Calculations on the Pt$_2$GeSi(100) surface (Pmn2$_1$) (film 3.7 angstroms in thickness) with DFT-PBE yield a work function of 4.83 eV.
With DFT-PBEsol, we obtain for the Sn$_4$As$_3$(10$\bar{1}$1) surface (R$\bar{3}$m) (film 7.0 angstroms in thickness) a work function of 4.40 eV.
Calculations on the rock-salt indium mononitride(110) surface (Fm$\bar{3}$m) (film 21.4 angstroms in thickness) with DFT-PBEsol yield a work function of 4.50 eV.
With RPBE, we obtain for the (110) surface of iridium(IV) oxide (IrO$_2$) (P4$_2$/mnm) (film 12.8 angstroms in thickness) a work function of 6.00 eV.
With DFT-PBEsol, we obtain for a (0001) film of elemental ruthenium (Ru) (thickness ≈ 9 Å) a work function of 5.31 eV.
With DFT-PBEsol, we obtain for a (110) film of In$_2$Au (~9 Å thick, outermost Au replaced by Li) a work function of 3.71 eV.
With DFT-PBEsol, we obtain for the SnInAu(10$\bar{1}$1) surface (R$\bar{3}$m) (film 8.0 angstroms in thickness) a work function of 4.20 eV.
Calculations on the (110) surface of FePtNi2 (Pmmm) (4.2 Å film) with DFT-PBE yield a work function of 5.10 eV.